Computed values

1. Ga2Al3PAs4 (space group R3m, no. 160), Be substituting for Al (Be_Al) (site 2 of 3), 1 in every 21 substituted: PBEsol substitution energy 1.13 eV
2. cesium tetrahydridoborate (CsBH4), film with its surfaces parallel to the (001) planes, ~14 Å thick, indexed on the ordered crystal's axes: r2SCAN E_vac − E_CBM 0.84 eV
3. K2NiBr5 (space group I4mm, no. 107), neutral H interstitial defect (H_i), calculated in a cell of 32 atoms: PBEsol+DMFT largest persistent d-electron local moment in the paramagnet 1.605 Bohr magnetons, instantaneous d-shell moment (maximum over sites) 1.722 Bohr magnetons
4. TaPt2 (space group Cmcm, no. 63): r2SCAN E_f -0.81 eV atom⁻¹
5. SrAu2Zn2 (space group I4/mmm, no. 139): OFR2 density of states within about 0.2 eV of the Fermi energy 0.414 states/eV per atom
6. Mg2Ti3AlS8 (space group R-3m), Ag substituting for Mg, 1 in 4: PBEsol density of states within about 0.4 eV of the Fermi energy 0.526 states/eV per atom, DOS spin polarization near E_F 23.27 %, total spin magnetic moment of the cell 2.678 Bohr magnetons, maximum atom-resolved spin moment 0.355 Bohr magnetons
7. CdAs2 (space group P41212), (001) surface, 5.1 Å film: WC E_vac − E_CBM 3.40 eV
8. Y2PtTe (space group R3m, no. 160): HSE06 computed VBM–CBM gap 0.00 eV
9. (11-20) Hf2ZrVN4 surface (space group R3m, no. 160), 7.9 Å thin film: r2SCAN+SOC density of states within about 0.2 eV of the Fermi energy 0.509 states/eV per atom
10. columbium carbide (NbC) (space group P63/mmc, no. 194), neutral vacancy on the Nb sublattice (V_Nb) (site 1 of 2), calculated in a cell of 48 atoms: HSEsol density of states within about 0.4 eV of the Fermi energy 0.276 states/eV per atom
11. MoAl (space group Fd-3m, no. 227), Ge substituting for Al (Ge_Al), 1 in every 16 substituted: HSE06 (remark: doubtful: the average over energy may be far from the value at the Fermi level itself, and can even change the other way) density of states within about 0.4 eV of the Fermi energy 0.249 states/eV per atom
12. Ca2PdCuAl4 (space group Amm2, no. 38), neutral vacancy on the Al sublattice (V_Al) (12-fold site), calculated in a cell of 32 atoms: r2SCAN+D3(BJ)-ATM density of states within about 0.4 eV of the Fermi energy 0.405 states/eV per atom
13. Sc8Co3Au3Cu2 (space group I4/mmm, no. 139): PET-OMat-S (machine-learned potential) B_0 99 GPa
14. (110) Y2Sc2AlN5 surface (space group C2/m, no. 12), 12.1 Å thin film: WC IP 2.62 eV
15. (11-20) InAl3As4 surface (space group P3m1, no. 156), 10.2 Å thin film: LDA E_vac − E_CBM 3.98 eV
16. Zn5Se3Te2 (space group R3m, no. 160): Stillinger-Weber (force field) G_VRH 30.76 GPa, aggregate Young's modulus Y (VRH) 81.16 GPa, elastic constant C11 139.1 GPa, elastic constant C12 63.82 GPa, elastic constant C13 45.23 GPa, elastic constant C33 100.9 GPa
17. HfRhNiSn (space group F-43m, no. 216): PBEsol elastic constant C44 67.86 GPa, Hill-averaged Poisson ratio 0.410
18. Ba5Ga2Bi5 (space group C2/m, no. 12): r2SCAN cell volume per atom 37.9 Å³/atom
19. Nb2Cu, film with its surfaces parallel to the (101) planes, ~8 Å thick, outermost Cu replaced by Ni: r2SCAN work function φ 4.23 eV
20. VCr4Mo2 (space group C2/m): PBEsol cell volume per atom 12.6 Å³/atom
21. Au4In3Sb3 (space group P3m1), neutral Au vacancy (site 4 of 4), 30-atom cell, from the pure elements: vdW-DF (remark: doubtful: it includes the strain energy of another functional's geometry) defect formation enthalpy ΔH_f -0.65 eV
22. (110) Hg2SSe surface (space group I-42d, no. 122), 12.7 Å thin film: PBEsol E_vac − E_CBM 5.04 eV
23. RuO2 (space group Pa-3): PBEsol+DMFT largest persistent d-electron local moment in the paramagnet 0.540 Bohr magnetons, instantaneous d-shell moment (maximum over sites) 1.678 Bohr magnetons
24. CsGaCl3 (space group P-1): PBEsol lowest optical phonon frequency at Γ (imaginary shown as negative) 33.76 cm⁻¹
25. (100) YRu2Ge2 surface (space group I4/mmm, no. 139), 8.4 Å thin film: BEEF-vdW work function φ 4.51 eV
26. Ta3W13 (space group Amm2, no. 38): PBEsol density of states within about 0.4 eV of the Fermi energy 0.408 states/eV per atom
27. (11-20) MgCdTe2 surface (space group R3m, no. 160), 9.2 Å thin film: PBEsol computed VBM–CBM gap 1.91 eV
28. Ir4Rh4Zn4AlIn3 (space group P-43m, no. 215): PBEsol cell volume per atom 14.5 Å³/atom
29. LuFe2Si2 (space group I4/mmm, no. 139): PBEsol density of states within about 0.2 eV of the Fermi energy 0.975 states/eV per atom
30. (001) Ti2ZnN surface (space group Cmcm, no. 63), 6.2 Å thin film: LDA work function φ 3.53 eV
31. ZrNbB2 (space group C2, no. 5), C substituting for B (C_B) (9-fold site), 1 in every 14 substituted: PBEsol substitution energy 0.87 eV
32. CsMo3S3 (space group P63/m, no. 176), Sb substituting for Mo (Sb_Mo), 1 in every 12 substituted: SOGGA total spin magnetic moment of the cell 0.999 Bohr magnetons, maximum atom-resolved spin moment 0.190 Bohr magnetons